Simulation summary

crystal  symmetry  system  method  result
SnSi7  R3  biaxially strained by -1.5% in the (11-20) plane  GFN1-xTB (tight binding)  energy relative to the unstrained cell 4.821 meV/atom; mean in-plane stress, positive in tension -2.537 GPa
trirutile cobalt tantalate  -  spin-polarized, FM  DFT (PBEsol)  formation energy -2.43 eV per atom
Zn3CdSe4  P-43m  -  SevenNet-0 (machine-learned potential)  shear modulus (Hill average) 18.49 GPa; Young's modulus (Hill average) 49.80 GPa; elastic constant C11 68.32 GPa; elastic constant C12 46.84 GPa; elastic constant C44 26.61 GPa
Ga2B2N3As  Pmm2  1 GPa  rVV10  longest distance from B to its first shell of neighbours 1.696 Å; change in volume -3.407 %